Simulation summary

formula	system	functional	result
gaseous MgCl(OtBu)⁺	doublet, cation of: (tert-butoxo)chloromagnesium	ωB97X-D3(BJ)	stockholder (Hirshfeld) charge on Mg 0.87 e; stockholder (Hirshfeld) charge on Cl -0.29 e; Hirshfeld (stockholder) charge of the t-butoxy moiety 0.42 e; Mg Hirshfeld spin population 0.02; Cl Hirshfeld spin population 0.00; Hirshfeld spin density on the OtBu ligand 0.98
gaseous Mg(NH2)(NEtMe)⁺	doublet, cation of: amido(ethylmethylamido)magnesium	ωB97X-D3(BJ)	stockholder (Hirshfeld) charge on Mg 0.76 e; Hirshfeld charge of the amido ligand -0.29 e; Hirshfeld charge on the NEtMe ligand 0.53 e; Mg Hirshfeld spin population 0.03; spin population of the amido fragment from Hirshfeld analysis 0.01; spin population on the NMeEt fragment from Hirshfeld analysis 0.97
gaseous MgCl(NHtBu)⁻	doublet, anion of: (tert-butylamido)chloromagnesium	ωB97X-D3(BJ)	stockholder (Hirshfeld) charge on Mg 0.02 e; stockholder (Hirshfeld) charge on Cl -0.49 e; Hirshfeld charge on the tert-butylamido ligand -0.53 e; Mg Hirshfeld spin population 0.88; Cl Hirshfeld spin population 0.05; Hirshfeld spin population on the tert-butylamido ligand 0.07
gaseous MgH(OiPr)	name: hydrido(isopropoxo)magnesium	ωB97X-D3(BJ)	stockholder (Hirshfeld) charge on Mg 0.63 e; partial charge (Hirshfeld) of the lone H on central Mg -0.24 e; Hirshfeld charge q(OiPr) -0.39 e
gaseous Mg(SiH3)Cl⁺	doublet, cation of: chloro(silyl)magnesium	ωB97X-D3(BJ)	stockholder (Hirshfeld) charge on Mg 0.85 e; Hirshfeld charge of the silyl group 0.40 e; stockholder (Hirshfeld) charge on Cl -0.26 e; Mg Hirshfeld spin population 0.30; Hirshfeld spin on the silyl ligand 0.66; Cl Hirshfeld spin population 0.04
gaseous MgCp2⁺	doublet, cation of: bis(cyclopentadienyl)magnesium	ωB97X-D3(BJ)	stockholder (Hirshfeld) charge on Mg 0.53 e; least positive Hirshfeld charge on one cyclopentadienyl ligand -0.03 e; most positive Hirshfeld charge on one cyclopentadienyl ligand 0.50 e; Mg Hirshfeld spin population 0.03; lowest Hirshfeld spin population on one cyclopentadienyl ligand 0.10; highest Hirshfeld spin population on one cyclopentadienyl ligand 0.87
gaseous Mg(NCO)2⁻	doublet, anion of: bis(isocyanato)magnesium	ωB97X-D3(BJ)	stockholder (Hirshfeld) charge on Mg 0.21 e; Hirshfeld charge on each isocyanato ligand -0.60 e; Mg Hirshfeld spin population 0.89; Hirshfeld spin population on each isocyanato ligand 0.06
gaseous Mg(OH)(OiPr)⁺	doublet, cation of: hydroxo(isopropoxo)magnesium	ωB97X-D3(BJ)	stockholder (Hirshfeld) charge on Mg 0.94 e; net Hirshfeld charge of the hydroxide ligand -0.34 e; Hirshfeld charge q(OiPr) 0.40 e; Mg Hirshfeld spin population 0.02; Hirshfeld spin on the coordinated OH group 0.00; Hirshfeld ρ$_{spin}$(OiPr) 0.98
gaseous Mg(OH)⁺	singlet, cation of: hydroxomagnesium	ωB97X-D3(BJ)	stockholder (Hirshfeld) charge on Mg 1.30 e; net Hirshfeld charge of the hydroxide ligand -0.30 e